Calculated properties

the RPA on a reaction (on r2SCAN's orbitals) run on K3BaY3Te7 (P3m1), reaction: release_Te finished: energy to give off solid Te by the RPA = 3.02 eV per Te atom
the RPA on a reaction (on r2SCAN's orbitals) run on cubic ruthenium ditelluride (RuTe2) (Pa-3, cubic) finished: energy to give off solid Te by the RPA = 0.64 eV per Te atom